DFT results

r²SCAN predicts that MnVRb2F6 (Fm-3m) has a frequency of the lowest Γ-point optical mode (negative values denote imaginary frequencies) of 96.48 1/cm. HSE06 gives Al2ZnW (I4/mmm) a frequency of the lowest Γ-point optical mode (negative values denote imaginary frequencies) of 127.8 1/cm. r²SCAN predicts that Al3As2Sb (P3m1) (at 2 GPa) has a frequency of the lowest Γ-point optical mode (negative values denote imaginary frequencies) of 38.36 1/cm, a κ_l,avg (300 K) of 33.95 W/(m K), a phonon thermal conductivity κ_ph in the plane normal to c at room temperature of 41.28 W/(m K) and an average κ_L at room temperature (isotopically pure) of 34.27 W/(m K). PET-MAD-S 1.6 (machine-learned potential) predicts that Nb3HfC2N2 (Pmmm) has a frequency of the lowest Γ-point optical mode (negative values denote imaginary frequencies) of -66.51 1/cm. PET-OMAD-S (machine-learned potential) gives TaK3Se3S (Cm) a frequency of the lowest Γ-point optical mode (negative values denote imaginary frequencies) of 41.85 1/cm. r²SCAN gives CuZr2As4 (P-4m2) (+1.5% (001) biaxial strain) a frequency of the lowest Γ-point optical mode (negative values denote imaginary frequencies) of 84.74 1/cm. MACE-MPA-0 (machine-learned potential) predicts that AlIn4As3Sb2 (R3m) (-0.75% (0001) biaxial strain) has a frequency of the lowest Γ-point optical mode (negative values denote imaginary frequencies) of 26.67 1/cm. PBEsol predicts that Zn2Mg3Se2Te3 (R3m) has a frequency of the lowest Γ-point optical mode (negative values denote imaginary frequencies) of 25.79 1/cm. PBEsol gives Zn2LaMg2 (I4/mmm) (-3% (110) biaxial strain) a frequency of the lowest Γ-point optical mode (negative values denote imaginary frequencies) of 92.36 1/cm. r²SCAN gives AlGa3PAs3 (R3m) (+2.4% (11-20) biaxial strain) a frequency of the lowest Γ-point optical mode (negative values denote imaginary frequencies) of 54.20 1/cm. PBEsol gives alpha-Co (P6_3/mmc) a frequency of the lowest Γ-point optical mode (negative values denote imaginary frequencies) of 163.6 1/cm. PBEsol predicts that GaAl2BAs4 (Pm) has a frequency of the lowest Γ-point optical mode (negative values denote imaginary frequencies) of 75.67 1/cm. BEEF-vdW gives La2AuCu (Fm-3m) a frequency of the lowest Γ-point optical mode (negative values denote imaginary frequencies) of 60.00 1/cm. r²SCAN gives Sr3PdAs4 (Immm) (-1.2% biaxial strain in the (001) plane) a frequency of the lowest Γ-point optical mode (negative values denote imaginary frequencies) of 51.80 1/cm. SevenNet-0 (machine-learned potential) gives Tl2SnTe (I-42d) (on the lattice of In2SnTe) a frequency of the lowest Γ-point optical mode (negative values denote imaginary frequencies) of 19.99 1/cm. PET-OMAD-S (machine-learned potential) gives L12 Rh3Ti a frequency of the lowest Γ-point optical mode (negative values denote imaginary frequencies) of 168.8 1/cm. PBEsol gives Si4GeSn3 (P2) (ε_[001] = -1.2%, uniaxial) a frequency of the lowest Γ-point optical mode (negative values denote imaginary frequencies) of 46.46 1/cm. PET-OMAD-S (machine-learned potential) predicts that InO (I4/mmm) has a frequency of the lowest Γ-point optical mode (negative values denote imaginary frequencies) of 128.8 1/cm. PBEsol predicts that In2Ba2O5 (Ima2) (ε_[100] = +1.2%, uniaxial) has a frequency of the lowest Γ-point optical mode (negative values denote imaginary frequencies) of 78.10 1/cm. SevenNet-l3i5 (machine-learned potential) gives MAX-phase GaTa2C (biaxially strained by +2.4% in the (0001) plane, cell otherwise fixed) a frequency of the lowest Γ-point optical mode (negative values denote imaginary frequencies) of 47.27 1/cm. PBEsol gives Cu8Ag (I4/mmm) a frequency of the lowest Γ-point optical mode (negative values denote imaginary frequencies) of 62.66 1/cm. r²SCAN gives delta-Ni2Al3 (P-3m1) ([0001]–[11-20] shear strain: +2.25%) a frequency of the lowest Γ-point optical mode (negative values denote imaginary frequencies) of 206.9 1/cm. HSE06 gives SnSr2O4 (Cmce) (at 10 GPa) a frequency of the lowest Γ-point optical mode (negative values denote imaginary frequencies) of 48.41 1/cm. GFN1-xTB (tight binding) predicts that Pb2SeTe (P4/nmm) (+2.4% biaxial strain in the (001) plane) has a frequency of the lowest Γ-point optical mode (negative values denote imaginary frequencies) of -117.9 1/cm.